When a two-dimensional crystal of Pt3 S4 Se4 V1 is calculated with HSE06, the calculated widest DOS gap near the Fermi level EF is 1.053 eV, the calculated occupied-unoccupied gap is 1.053 eV and the largest atomic spin magnetic moment is 1.229 Bohr magnetons.
We ran DD-RSH-CAM on an Ag substitutional on Cu (Ag_Cu) in wurtzite-stannite Cu2ZnGeS4 (space group Pmn21) (1-in-8 replacement) and found that its calculated widest DOS gap near the Fermi level EF is 2.231 eV and its calculated occupied-unoccupied gap is 2.231 eV. As measured, undoped Cu2ZnGeS4 (wurtz-stannite, Pmn21) has a band gap of 2.25 eV (direct).